Ru3Sc4Sn (R-3m); r²SCAN; elastic modulus c11 197 GPa; elastic modulus c12 112 GPa; elastic modulus c13 89.7 GPa; elastic modulus c33 209 GPa; elastic modulus c44 57.9 GPa; elastic modulus c14 -11.4 GPa
La6Pt13Ga4 (Im-3m); r²SCAN; Pt–Ga nearest-neighbor distance 2.61 Å; La–Pt nearest-neighbor distance 2.94 Å
Al3Co2NiZr3 (P-62m); r²SCAN; optical absorption per unit volume of a small spherical particle in water between 400 and 700 nm 12 μm²/μm³; optical absorption per unit volume of a small spherical particle in water between 700 and 1350 nm 2.9 μm²/μm³
CuPdSn2Sr (I-4m2); r²SCAN; DOS(EF) 0.45 per eV per atom
Cr2NiIr9 (P4/mmm); r²SCAN; magnetic moment per atom 0.1 μB per atom
MgPd5 (C2/m); r²SCAN; Bader volume averaged over Mg sites 5.3 Å^3; Bader volume averaged over Pd sites 17.0 Å^3
B4Mn3O12Pb (R32); r2SCAN+U; B–O nearest-neighbor distance 1.36 Å; Mn–O nearest-neighbor distance 1.90 Å; Pb–O nearest-neighbor distance 2.49 Å
C2H4N6O (Pnn2); r2SCAN+rVV10; H–N nearest-neighbor distance 1.01 Å; C–H nearest-neighbor distance 1.10 Å; C–O nearest-neighbor distance 1.22 Å; N–N nearest-neighbor distance 1.28 Å; C–N nearest-neighbor distance 1.32 Å